DFT results

- tetragonal La1 Rh1 Si3 in I4mm, No. 107, Ga-for-Si substitution (GaSi) (5-fold site), sublattice concentration 1/15: GGA-PBE (remark: doubtful: the average over energy may be far from the value at the Fermi level itself, and can even change the other way) mean density of states in a window of roughly ±0.4 eV centred on E_F 0.316 states/eV per atom
- rhombohedral N8 Si3 Zr3 in R3, No. 146, neutral N monovacancy (VN) (next to 1 Si), cell size N_atoms = 28: GGA-PBEsol maximum host-atom displacement 0.518 Å